Relaxed structures from a DFT study of the ligand transfer F* + CH3OH → OCH3* + HF, which hands OCH3 to a top Zn atom (originally bonded to 4 F and 1 O) on fluorinated wurtzite ZnO(10-10), with 11.9 F per nm²

They can include metastable forms and reference structures, such as a clean host or a free molecule. Learned potentials proposed many of the starting structures, and made any amorphous part.

A slab (CF32H4O49Zn64), relaxed in r2SCAN+rVV10 with the first 72 atoms held:
150
Lattice="12.232 0 0 -5.4269 10.9622 0 0 0 27.5" pbc="T T F"
F 7.604 2.604 6
F 3.189 5.344 6
F -1.225 8.085 6
F 6.592 10.825 6
F 5.708 0.108 6.566
F 1.293 2.848 6.566
F 9.11 5.589 6.566
F 4.696 8.329 6.566
Zn 0.763 1.065 7.164
Zn 8.58 3.806 7.164
Zn 4.166 6.546 7.164
Zn -0.249 9.287 7.164
Zn 6.806 1.475 7.353
Zn 2.391 4.216 7.353
Zn -2.023 6.957 7.353
Zn 5.794 9.697 7.353
O 2.419 0.333 7.753
O 10.237 3.073 7.753
O 5.822 5.814 7.753
O 1.407 8.554 7.753
F 8.484 0.379 7.923
F 4.069 3.119 7.923
F -0.345 5.86 7.923
F 7.472 8.6 7.923
O 11.643 0.29 8.563
Zn 10.093 1.431 8.645
O 7.228 3.031 8.563
Zn 5.678 4.171 8.645
O 2.813 5.771 8.563
Zn 1.264 6.912 8.645
O -1.601 8.512 8.563
Zn -3.151 9.652 8.645
Zn 3.641 1.34 8.679
Zn -0.774 4.081 8.679
Zn 7.043 6.822 8.679
Zn 2.629 9.562 8.679
F 5.519 0.695 8.988
F 1.105 3.436 8.988
F 8.922 6.176 8.988
F 4.507 8.917 8.988
Zn 12.2 0.006 10.413
Zn 7.785 2.747 10.413
Zn 3.371 5.487 10.413
Zn -1.044 8.228 10.413
O 9.46 1.704 10.505
O 5.045 4.444 10.505
O 0.63 7.185 10.505
O -3.784 9.925 10.505
O 3.331 1.725 10.573
O -1.083 4.466 10.573
O 6.734 7.206 10.573
O 2.319 9.947 10.573
Zn 6.114 0.017 10.766
Zn 1.699 2.757 10.766
Zn -2.716 5.498 10.766
Zn 5.102 8.238 10.766
Zn 9.171 0.023 11.44
Zn 10.832 2.724 11.447
Zn 4.756 2.763 11.44
Zn 0.342 5.504 11.44
Zn 6.417 5.465 11.447
Zn -4.073 8.244 11.44
Zn 2.002 8.205 11.447
Zn -2.412 10.946 11.447
O 0.27 1.677 11.48
O 6.446 1.766 11.519
O 8.087 4.417 11.48
O 2.031 4.507 11.519
O -2.384 7.247 11.519
O 3.673 7.158 11.48
O -0.742 9.898 11.48
O 5.433 9.988 11.519
O 2.482 0.295 13.343
O 8.658 0.394 13.307
Zn 0.802 1.338 13.349
O 10.31 3.036 13.348
O 4.244 3.128 13.308
Zn 8.614 4.04 13.332
O 5.88 5.774 13.341
O -0.156 5.872 13.319
Zn 4.191 6.801 13.346
O 1.472 8.509 13.344
O 7.667 8.613 13.309
Zn -0.211 9.544 13.349
Zn 6.977 1.408 13.379
Zn 2.563 4.151 13.379
Zn -1.832 6.899 13.378
Zn 5.991 9.632 13.364
Zn 7.33 6.852 14.023
Zn 2.901 9.601 14.039
Zn 3.91 1.379 14.06
Zn -0.507 4.133 14.085
O 5.548 0.339 14.217
O 1.13 3.086 14.225
O 8.955 5.799 14.16
O 4.543 8.569 14.179
O 11.669 0.34 14.316
O 7.265 3.069 14.348
O 2.841 5.816 14.34
Zn 9.993 1.37 14.416
Zn 5.584 4.104 14.413
O -1.538 8.55 14.357
Zn -3.216 9.579 14.422
Zn 1.16 6.854 14.455
F 3.317 2.052 15.842
F 6.739 7.519 15.808
F 2.307 10.243 15.834
F -1.104 4.814 15.87
Zn 9.225 5.41 16.047
Zn 1.431 2.733 16.129
Zn 4.867 8.188 16.055
Zn 0.417 10.897 16.105
Zn 0.078 0.066 16.153
Zn 7.895 2.79 16.208
Zn 3.471 5.512 16.191
O 9.447 1.645 16.273
O 5.03 4.373 16.263
O 0.651 7.155 16.319
Zn -0.949 8.239 16.259
O -3.802 9.9 16.254
F -2.706 7.268 16.633
F 6.29 1.712 16.888
F 1.847 4.501 16.887
F 5.284 9.952 16.865
O 0.259 1.681 17.072
O 8.048 4.448 17.081
O 3.733 7.158 17.05
O -0.792 9.922 17.081
Zn 7.971 8.332 17.42
Zn 9.037 0.081 17.457
Zn 4.619 2.814 17.469
Zn 6.362 5.18 17.624
Zn 0.168 5.636 17.601
Zn 2.077 7.904 17.601
Zn -2.46 10.656 17.634
Zn 10.826 2.383 17.662
F 3.521 1.457 18.272
F -0.804 4.099 18.309
F 6.914 6.948 18.252
F 2.539 9.677 18.268
O -1.145 6.882 18.742
F 9.847 1.184 18.829
F 5.448 3.938 18.813
F -3.399 9.398 18.801
H 9.327 5.834 18.886
F 1.38 6.621 18.875
H -0.446 7.206 19.33
C -2.254 6.408 19.542
H -2.791 7.263 19.951
H -1.892 5.754 20.334

A slab (CF32H4O49Zn64), relaxed in r2SCAN+rVV10 with the first 72 atoms held:
150
Lattice="12.232 0 0 -5.4269 10.9622 0 0 0 27.5" pbc="T T F"
F 7.604 2.604 6
F 3.189 5.344 6
F -1.225 8.085 6
F 6.592 10.825 6
F 5.708 0.108 6.566
F 1.293 2.848 6.566
F 9.11 5.589 6.566
F 4.696 8.329 6.566
Zn 0.763 1.065 7.164
Zn 8.58 3.806 7.164
Zn 4.166 6.546 7.164
Zn -0.249 9.287 7.164
Zn 6.806 1.475 7.353
Zn 2.391 4.216 7.353
Zn -2.023 6.957 7.353
Zn 5.794 9.697 7.353
O 2.419 0.333 7.753
O 10.237 3.073 7.753
O 5.822 5.814 7.753
O 1.407 8.554 7.753
F 8.484 0.379 7.923
F 4.069 3.119 7.923
F -0.345 5.86 7.923
F 7.472 8.6 7.923
O 11.643 0.29 8.563
Zn 10.093 1.431 8.645
O 7.228 3.031 8.563
Zn 5.678 4.171 8.645
O 2.813 5.771 8.563
Zn 1.264 6.912 8.645
O -1.601 8.512 8.563
Zn -3.151 9.652 8.645
Zn 3.641 1.34 8.679
Zn -0.774 4.081 8.679
Zn 7.043 6.822 8.679
Zn 2.629 9.562 8.679
F 5.519 0.695 8.988
F 1.105 3.436 8.988
F 8.922 6.176 8.988
F 4.507 8.917 8.988
Zn 12.2 0.006 10.413
Zn 7.785 2.747 10.413
Zn 3.371 5.487 10.413
Zn -1.044 8.228 10.413
O 9.46 1.704 10.505
O 5.045 4.444 10.505
O 0.63 7.185 10.505
O -3.784 9.925 10.505
O 3.331 1.725 10.573
O -1.083 4.466 10.573
O 6.734 7.206 10.573
O 2.319 9.947 10.573
Zn 6.114 0.017 10.766
Zn 1.699 2.757 10.766
Zn -2.716 5.498 10.766
Zn 5.102 8.238 10.766
Zn 9.171 0.023 11.44
Zn 10.832 2.724 11.447
Zn 4.756 2.763 11.44
Zn 0.342 5.504 11.44
Zn 6.417 5.465 11.447
Zn -4.073 8.244 11.44
Zn 2.002 8.205 11.447
Zn -2.412 10.946 11.447
O 0.27 1.677 11.48
O 6.446 1.766 11.519
O 8.087 4.417 11.48
O 2.031 4.507 11.519
O -2.384 7.247 11.519
O 3.673 7.158 11.48
O -0.742 9.898 11.48
O 5.433 9.988 11.519
O 2.48 0.301 13.337
O 8.654 0.39 13.305
Zn 0.8 1.34 13.348
O 10.31 3.039 13.35
O 4.244 3.131 13.309
Zn 8.616 4.052 13.341
O 5.886 5.772 13.343
O -0.155 5.868 13.324
Zn 4.193 6.794 13.345
O 1.477 8.503 13.349
O 7.662 8.603 13.308
Zn -0.192 9.556 13.338
Zn 6.979 1.413 13.38
Zn 2.559 4.15 13.382
Zn -1.834 6.89 13.374
Zn 5.988 9.622 13.361
Zn 7.338 6.843 14.037
Zn 2.905 9.598 14.041
Zn 3.909 1.38 14.057
Zn -0.511 4.134 14.101
O 5.55 0.344 14.221
O 1.126 3.083 14.229
O 8.966 5.799 14.189
O 4.542 8.562 14.18
O 11.662 0.337 14.302
O 2.844 5.813 14.346
O -1.54 8.563 14.312
Zn 9.989 1.369 14.409
O 7.27 3.07 14.351
Zn 5.586 4.102 14.419
Zn -3.22 9.58 14.402
Zn 1.164 6.847 14.465
F 3.321 2.038 15.843
F 6.734 7.51 15.817
F 2.302 10.251 15.833
F -1.086 4.807 15.903
Zn 0.067 0.037 16.131
Zn 1.428 2.717 16.131
Zn 9.254 5.449 16.099
Zn 4.859 8.169 16.055
Zn 0.414 10.916 16.115
Zn 7.919 2.797 16.206
Zn 3.469 5.503 16.202
Zn -0.927 8.283 16.178
O -3.801 9.892 16.232
O 9.451 1.626 16.271
O 5.038 4.376 16.271
O 0.625 7.158 16.326
F -2.674 7.324 16.607
F 6.307 1.718 16.895
F 1.839 4.489 16.866
F 5.27 9.94 16.854
O 0.29 1.63 17.077
O 8.07 4.448 17.085
O 3.716 7.155 17.054
O -0.811 9.934 17.072
Zn 9.012 0.049 17.446
Zn 7.989 8.334 17.424
Zn 4.632 2.822 17.474
Zn 6.388 5.177 17.635
Zn 0.154 5.622 17.618
Zn 2.053 7.873 17.631
Zn -2.487 10.693 17.599
Zn 10.841 2.301 17.657
F 3.531 1.469 18.273
F -0.77 3.992 18.33
F 6.958 6.941 18.262
F 2.496 9.659 18.266
F 9.839 1.124 18.828
F 5.465 3.943 18.82
O -1.426 6.395 18.797
F 1.379 6.537 18.848
F -3.426 9.451 18.788
H -1.696 5.583 19.246
H -0.913 8.332 19.212
C -1.235 7.453 19.767
H -2.185 7.671 20.253
H -0.468 7.174 20.486

A slab (CF32H4O49Zn64), relaxed in r2SCAN+rVV10 with the first 72 atoms held:
150
Lattice="12.232 0 0 -5.4269 10.9622 0 0 0 27.5" pbc="T T F"
F 7.604 2.604 6
F 3.189 5.344 6
F -1.225 8.085 6
F 6.592 10.825 6
F 5.708 0.108 6.566
F 1.293 2.848 6.566
F 9.11 5.589 6.566
F 4.696 8.329 6.566
Zn 0.763 1.065 7.164
Zn 8.58 3.806 7.164
Zn 4.166 6.546 7.164
Zn -0.249 9.287 7.164
Zn 6.806 1.475 7.353
Zn 2.391 4.216 7.353
Zn -2.023 6.957 7.353
Zn 5.794 9.697 7.353
O 2.419 0.333 7.753
O 10.237 3.073 7.753
O 5.822 5.814 7.753
O 1.407 8.554 7.753
F 8.484 0.379 7.923
F 4.069 3.119 7.923
F -0.345 5.86 7.923
F 7.472 8.6 7.923
O 11.643 0.29 8.563
Zn 10.093 1.431 8.645
O 7.228 3.031 8.563
Zn 5.678 4.171 8.645
O 2.813 5.771 8.563
Zn 1.264 6.912 8.645
O -1.601 8.512 8.563
Zn -3.151 9.652 8.645
Zn 3.641 1.34 8.679
Zn -0.774 4.081 8.679
Zn 7.043 6.822 8.679
Zn 2.629 9.562 8.679
F 5.519 0.695 8.988
F 1.105 3.436 8.988
F 8.922 6.176 8.988
F 4.507 8.917 8.988
Zn 12.2 0.006 10.413
Zn 7.785 2.747 10.413
Zn 3.371 5.487 10.413
Zn -1.044 8.228 10.413
O 9.46 1.704 10.505
O 5.045 4.444 10.505
O 0.63 7.185 10.505
O -3.784 9.925 10.505
O 3.331 1.725 10.573
O -1.083 4.466 10.573
O 6.734 7.206 10.573
O 2.319 9.947 10.573
Zn 6.114 0.017 10.766
Zn 1.699 2.757 10.766
Zn -2.716 5.498 10.766
Zn 5.102 8.238 10.766
Zn 9.171 0.023 11.44
Zn 10.832 2.724 11.447
Zn 4.756 2.763 11.44
Zn 0.342 5.504 11.44
Zn 6.417 5.465 11.447
Zn -4.073 8.244 11.44
Zn 2.002 8.205 11.447
Zn -2.412 10.946 11.447
O 0.27 1.677 11.48
O 6.446 1.766 11.519
O 8.087 4.417 11.48
O 2.031 4.507 11.519
O -2.384 7.247 11.519
O 3.673 7.158 11.48
O -0.742 9.898 11.48
O 5.433 9.988 11.519
O 2.482 0.299 13.347
O 8.661 0.392 13.306
O 10.31 3.029 13.344
O 4.245 3.126 13.309
Zn 8.615 4.036 13.333
O 5.882 5.772 13.341
O -0.154 5.87 13.325
Zn 4.191 6.797 13.348
O 7.668 8.611 13.313
Zn -0.192 9.554 13.336
Zn 0.804 1.346 13.351
Zn 6.982 1.412 13.377
Zn 2.564 4.15 13.381
Zn -1.835 6.887 13.371
O 1.474 8.496 13.355
Zn 5.992 9.631 13.362
Zn 7.336 6.844 14.022
Zn 2.907 9.594 14.031
Zn 3.912 1.381 14.071
Zn -0.509 4.129 14.09
O 5.554 0.341 14.218
O 1.132 3.087 14.228
O 8.957 5.791 14.161
O 4.549 8.566 14.175
O 11.678 0.335 14.319
O 7.263 3.069 14.349
O 2.849 5.811 14.348
O -1.554 8.569 14.301
Zn 9.998 1.366 14.416
Zn 5.581 4.106 14.42
Zn -3.231 9.591 14.424
Zn 1.168 6.832 14.478
F 6.745 7.528 15.804
F 2.345 10.255 15.827
F 3.314 2.045 15.855
F -1.118 4.749 15.877
Zn 1.423 2.768 16.143
Zn 9.248 5.396 16.055
Zn 4.863 8.194 16.054
Zn -0.905 8.253 16.134
Zn 0.464 10.901 16.102
Zn 0.085 0.072 16.156
Zn 7.904 2.791 16.204
Zn 3.456 5.513 16.217
O 9.459 1.652 16.272
O 5.022 4.372 16.268
O 0.637 7.133 16.346
O -3.793 9.898 16.29
F -2.657 7.271 16.558
F 6.301 1.714 16.888
F 1.855 4.508 16.903
F 5.299 9.953 16.868
O 3.724 7.174 17.047
O 0.272 1.681 17.076
O 8.046 4.45 17.075
O -0.733 9.884 17.051
Zn 8.01 8.281 17.383
Zn 9.057 0.088 17.464
Zn 4.616 2.802 17.466
Zn 6.358 5.169 17.623
Zn 2.073 7.902 17.648
Zn -2.401 10.617 17.601
Zn 10.841 2.399 17.651
Zn 0.112 5.719 17.739
F 6.938 6.939 18.247
F 3.559 1.4 18.272
F -0.772 4.096 18.328
F 2.544 9.693 18.265
F -3.057 9.109 18.734
F 9.874 1.193 18.827
F 5.445 3.925 18.811
H -1.638 7.647 18.827
F 1.415 6.592 18.886
O -1.382 6.715 18.876
H 9.185 5.475 19.125
C -2.336 6.04 19.731
H -2.862 6.783 20.327
H -1.785 5.36 20.376

A slab (CF31H3O49Zn64), relaxed in r2SCAN+rVV10 with the first 72 atoms held:
148
Lattice="12.232 0 0 -5.4269 10.9622 0 0 0 27.5" pbc="T T F"
F 7.604 2.604 6
F 3.189 5.344 6
F -1.225 8.085 6
F 6.592 10.825 6
F 5.708 0.108 6.566
F 1.293 2.848 6.566
F 9.11 5.589 6.566
F 4.696 8.329 6.566
Zn 0.763 1.065 7.164
Zn 8.58 3.806 7.164
Zn 4.166 6.546 7.164
Zn -0.249 9.287 7.164
Zn 6.806 1.475 7.353
Zn 2.391 4.216 7.353
Zn -2.023 6.957 7.353
Zn 5.794 9.697 7.353
O 2.419 0.333 7.753
O 10.237 3.073 7.753
O 5.822 5.814 7.753
O 1.407 8.554 7.753
F 8.484 0.379 7.923
F 4.069 3.119 7.923
F -0.345 5.86 7.923
F 7.472 8.6 7.923
O 11.643 0.29 8.563
Zn 10.093 1.431 8.645
O 7.228 3.031 8.563
Zn 5.678 4.171 8.645
O 2.813 5.771 8.563
Zn 1.264 6.912 8.645
O -1.601 8.512 8.563
Zn -3.151 9.652 8.645
Zn 3.641 1.34 8.679
Zn -0.774 4.081 8.679
Zn 7.043 6.822 8.679
Zn 2.629 9.562 8.679
F 5.519 0.695 8.988
F 1.105 3.436 8.988
F 8.922 6.176 8.988
F 4.507 8.917 8.988
Zn 12.2 0.006 10.413
Zn 7.785 2.747 10.413
Zn 3.371 5.487 10.413
Zn -1.044 8.228 10.413
O 9.46 1.704 10.505
O 5.045 4.444 10.505
O 0.63 7.185 10.505
O -3.784 9.925 10.505
O 3.331 1.725 10.573
O -1.083 4.466 10.573
O 6.734 7.206 10.573
O 2.319 9.947 10.573
Zn 6.114 0.017 10.766
Zn 1.699 2.757 10.766
Zn -2.716 5.498 10.766
Zn 5.102 8.238 10.766
Zn 9.171 0.023 11.44
Zn 10.832 2.724 11.447
Zn 4.756 2.763 11.44
Zn 0.342 5.504 11.44
Zn 6.417 5.465 11.447
Zn -4.073 8.244 11.44
Zn 2.002 8.205 11.447
Zn -2.412 10.946 11.447
O 0.27 1.677 11.48
O 6.446 1.766 11.519
O 8.087 4.417 11.48
O 2.031 4.507 11.519
O -2.384 7.247 11.519
O 3.673 7.158 11.48
O -0.742 9.898 11.48
O 5.433 9.988 11.519
O 2.484 0.292 13.343
O 8.658 0.389 13.305
Zn 0.798 1.317 13.344
O 10.288 3.029 13.328
O 4.253 3.131 13.308
O 5.894 5.788 13.346
O -0.168 5.882 13.298
Zn 4.207 6.816 13.35
O 1.462 8.518 13.342
O 7.653 8.597 13.315
Zn -0.223 9.549 13.348
Zn 6.982 1.41 13.375
Zn 8.614 4.081 13.358
Zn 2.584 4.158 13.37
Zn -1.858 6.883 13.386
Zn 5.979 9.626 13.378
Zn -0.486 4.105 13.983
Zn 2.894 9.602 14.05
Zn 3.909 1.384 14.057
Zn 7.342 6.844 14.085
O 5.544 0.342 14.213
O 1.149 3.077 14.184
O 4.533 8.57 14.214
O 11.677 0.333 14.339
O 7.25 3.08 14.325
O 2.846 5.823 14.334
O 8.972 5.805 14.268
O -1.577 8.557 14.337
Zn 9.997 1.366 14.411
Zn 5.579 4.12 14.417
Zn 1.162 6.85 14.421
Zn -3.256 9.593 14.426
F 3.3 2.062 15.834
F -1.042 4.717 15.768
F 6.714 7.555 15.844
F 2.305 10.267 15.833
Zn 1.416 2.737 16.087
Zn 4.827 8.21 16.111
Zn 0.428 10.926 16.105
Zn 0.072 0.101 16.209
O 9.424 1.668 16.248
Zn 7.873 2.806 16.177
Zn 9.348 5.388 16.185
Zn 3.461 5.553 16.194
Zn -0.936 8.284 16.185
O 5.009 4.406 16.262
O 0.609 7.137 16.272
O -3.813 9.902 16.275
F 6.263 1.744 16.88
F 1.842 4.5 16.895
F -2.543 7.217 16.89
F 5.273 9.978 16.895
O 0.18 1.775 17.048
O 8.022 4.452 17.059
O 3.627 7.203 17.07
O -0.776 9.929 17.071
Zn 9.043 0.133 17.48
Zn 4.596 2.844 17.463
Zn 0.152 5.597 17.483
Zn 8.009 8.32 17.455
Zn 10.757 2.561 17.6
Zn 6.366 5.188 17.634
Zn 1.968 7.932 17.656
Zn -2.438 10.651 17.653
O -1.196 4.413 18.215
F 3.512 1.471 18.262
F 6.934 6.947 18.269
F 2.53 9.713 18.261
F 9.844 1.303 18.801
F 5.406 3.975 18.814
F 0.998 6.728 18.833
F -3.39 9.423 18.818
H 9.519 4.397 19.628
C -1.659 4.673 19.558
H -1.552 5.734 19.787
H -1.081 4.095 20.282
